First-principles data

Formula, Symmetry, System, Functional, Remark, Total magnetic moment per atom [μB per atom]
FeO₂Sr, P4/mmm, -, PBE, -, 0.7
CrCu₂O₄Zn, C222₁, -, r²SCAN, -, 0.2
O₈V₃YZn, Cc, -, r²SCAN, -, 0.3
corundum-type Cr₂O₃, -, -, r2SCAN+rVV10, -, 0.0
AuFe₃Ni₈, Pmmm, -, PBEsol, doubtful, 1.2
HgMnTe₂, P4̄m2, -, PBE, -, 0.0
K₅Mn₂O₇Rb, Pc, -, PBE+U, -, 0.4
LaLi₃Mn₂, P6/mmm, uniaxially strained by +2.4% along [11̄00], PW91, -, 0.0
O₅RbV₂, Pmmn, -, PBEsol, -, 0.1
CoPd2Ni3, C2, -3% uniaxial strain along [001], PBEsol, -, 0.7
Al₄CoNi₂Pt, I4/mmm, -, revPBE, -, 0.1
FeNiPdPt, Pmmm, (001) in-plane biaxial strain of -1.2%, PBE, -, 1.2